HgMg2S2Se [P3m1] by HSE06 hybrid DFT → computed bandgap energy 1.63 eV
Hf4SSe6Te [Cm] by optB88-vdW → computed bandgap energy 0.25 eV
diindium sulfide [P31m], (10-10) facet, 5.7 Å slab by HSE06 hybrid DFT → computed bandgap energy 0.72 eV
ZrNbRuC [P-6m2] by r2SCAN+SOC → computed bandgap energy 0.00 eV